Simulation summary

crystal & space group & system & functional & result & experiment \\
\hline
potassium dichromate (K2Cr2O7) & Cm, No. 8 & - & r²SCAN & ΔEf -1.99 eV per atom & K2Cr2O7 (P-1): formation enthalpy -488.5 kcal/mol (291 K) \\
ZrTeI & Pmmn & - & r2SCAN+rVV10 & spin polarization of the current (negative for minority spin) 0.0 % & - \\
RhMo10V & Immm, No. 71 & spin-paired calculation & r²SCAN & V/N 15.3 Å3/atom & - \\
YbRhH3 & Pm-3m & wavelength: 633, thickness: 10 & r²SCAN & CIE a* 12; color coordinate b* 53; C* 54; integrated solar absorptance A_sol of an optically flat surface 31 %; T_vis (daylight, 10 nm thick film) 78 %; spectral bandwidth of optical hyperbolicity 0.00 eV & - \\
In4Ba & I4/mmm, No. 139 & - & r²SCAN & integrated solar absorptance A_sol of an optically flat surface 37 %; plasmonic quality factor −ε1/ε2 at 300 nm 1.13; reflectivity at 300 nm 65 %; T_vis (daylight, 10 nm thick film) 16 %; reflectance contrast between polarisations at 300 nm 3 points; ratio of the second-largest to the largest principal plasma energy 1 & - \\
K7O2Br3 & I4/mmm, No. 139 & - & HSE & calculated E_gap 2.18 eV & - \\
Ca4GeS5 & P21/m, No. 11 & - & r2SCAN+rVV10 & V/N 23.8 Å3/atom & - \\
rock-salt lanthanum antimonide & - & - & PBEsol, quasi-harmonic to first order & average linear thermal expansion coefficient at 300 K (PBEsol) 9.8 ppm/K; mean linear CTE (300–1000 K, PBEsol) 10.0 ppm/K; PBEsol Grüneisen parameter γ at 300 K 1.38 & - \\